First-principles data

compound & system & method & remark & off-axis angle of the LVM displacement relative to a ⟨100⟩ direction, for the defect's P lying closer to its nearest P neighbor [degrees] \\
\hline
InP & P$_{\mathrm{In}}$-P$_{\mathrm{In}}$ pair, charge +2, Cs symmetry, local vibrational mode: the 3rd highest of 12 found about its light atoms & DFT (r2SCAN) & the defect has a further local mode, which wasn't calculated; further local modes may be missing; may depend on the cell's size and k-points & 16 \\